compound & system & method & net Bader charge of the ruthenium atom in the ground state [e] & Bader charge of Ru with the core hole (hole charge included) [e] \\
\hline
O-precovered Ru(0001) (0.25 ML, hcp sites, 2×2) & surface Ru atom (bonded to O and 9 Ru, and to 2 C of the adsorbate; 1.1 Å below the adsorbate-free surface's top heavy atom) beside intact adsorbed C2H2, surface coverage 0.99 nm⁻² & r2SCAN on r2SCAN+rVV10 geometries & 0.36 & 0.02 \\